Computed values

Crystal & Symmetry & Case & Method & Remark & Surface energy [J m-2] \\
\hline
Fe2GeSi & Pmn21 & (010) surface, 11.0 Å film & MACE-MPA-0 (machine-learned potential) & - & 1.87 \\
CaEu & P-6m2 & (11-20) slab, film 7.8 angstroms in thickness & MACE-MPA-0 (machine-learned potential) & - & 0.43 \\
CaBe2Ge2 & P4/nmm & (100) slab, film 5.9 angstroms in thickness & WC & - & 1.26 \\
InAl2AsBi2 & Cm & (010) slab, film 6.7 angstroms in thickness & r2SCAN meta-GGA & - & 0.49 \\
rhombohedral Ni3S2 & - & (10-11) slab, film 4.1 angstroms in thickness & PET-OMat-S (machine-learned potential) & - & 0.77 \\
Sc2In2AlN5 & C2/m & (100) slab, film 18.3 angstroms in thickness & PET-OMat-S (machine-learned potential) & - & 2.18 \\
rutile VO2 & P4_2/mnm & (100) slab, film 9.2 angstroms in thickness & DFT (PBE) & - & 0.47 \\
w-BN & P6_3mc & (10-10) slab, film 6.6 angstroms in thickness & DFT-LDA & doubtful: it includes the strain energy of another functional's geometry & 0.68 \\
ScInN2 & R-3m & (10-10) surface, 5.6 Å film & PET-OMAD-S (machine-learned potential) & - & 2.55 \\
BaSr & Cmmm & (010) surface, 6.7 Å film & MACE-MPA-0 (machine-learned potential) & - & 0.25 \\
TiGeSi & F222 & (110) slab, film 4.3 angstroms in thickness & DFT (PBE) & - & 1.64 \\
Ru3Co & Imm2 & (100) surface, 5.3 Å film & DFT (PBE) & doubtful: it includes the strain energy of another functional's geometry & 3.21 \\
FeB4 & Pnnm & (010) surface, 7.9 Å film & DFT (PBE) & doubtful: it includes the strain energy of another functional's geometry & 3.53 \\
NbPt2 & Immm & (010) slab, film 4.0 angstroms in thickness & DFT (PBE) & - & 2.45 \\
NiPt & R-3m & (11-20) slab, film 6.8 angstroms in thickness & MEAM (force field) & - & 2.08 \\
BiTaTe4 & Pmn2_1 & (100) slab, film 5.8 angstroms in thickness & DFT (PBEsol) & - & 0.40 \\
BNbO4 & I41/amd & (110) surface, 4.4 Å film & DFT (PBEsol) & doubtful: it includes the strain energy of another functional's geometry & 1.58 \\
CuPt-ordered InGaAs2 & R3m & (11-20) slab, film 6.2 angstroms in thickness & DFT (PBEsol) & - & 0.61 \\
MgGeN2 & R3m & (11-20) slab, film 6.4 angstroms in thickness & r2SCAN+D3(BJ) & doubtful: it includes the strain energy of another functional's geometry & 1.58 \\
YTaO4 & P21 & (001) surface, 15.9 Å film & MACE-MPA-0+D3(BJ) (machine-learned potential) & - & 2.12 \\
trirutile MgTa2O6 & - & (100) slab, film 9.5 angstroms in thickness & MACE-MPA-0 (machine-learned potential) & - & 0.98 \\
B2 RuTi & Pm-3m & (110) slab, film 17.2 angstroms in thickness & DFT (PBEsol) & - & 2.83 \\
beta-NaS & P63/mmc & (11-20) surface, 11.1 Å film & PET-MAD-S 1.6+D3(BJ) (machine-learned potential) & - & 0.63 \\
Ga2Al2P3As & R3m & (11-20) surface, 3.9 Å film & DFT-LDA & doubtful: it includes the strain energy of another functional's geometry & 0.79 \\
Lu2O3 & P-3m1 & (0001) slab, film 5.6 angstroms in thickness & SevenNet-l3i5 (machine-learned potential) & - & 0.76 \\
FeCl2 & P42/mnm & (100) surface, 14.8 Å film & DFT (PBE) & not the ground state & 0.00 \\
Ge5Si2C & P3m1 & (11-20) slab, film 5.6 angstroms in thickness & DFT-LDA & doubtful: it includes the strain energy of another functional's geometry & 0.77 \\
AlBN2 & P3m1 & (11-20) surface, 7.1 Å film & DFT (PBE) & doubtful: it includes the strain energy of another functional's geometry & 1.04 \\
MoPb2 & P6_222 & (0001) slab, film 12.6 angstroms in thickness & DFT (PBEsol) & - & 0.76 \\
Na2BiSbO4 & C2 & (100) slab, film 5.9 angstroms in thickness & DFT (PBE) & - & 0.40 \\
CdZnSe2 & P3m1 & (11-20) slab, film 6.2 angstroms in thickness & DFT-LDA & - & 0.42 \\
YSc2Al2N5 & C2/m & (100) slab, film 9.2 angstroms in thickness & DFT (PBE) & - & 2.66 \\